DFT (r2SCAN) predicts that stannite Cu₂HgSnS₄ has a lattice constant a of 5.588 Å and a lattice constant c of 10.93 Å. In experiments on it, a = 5.58 Å (tetragonal).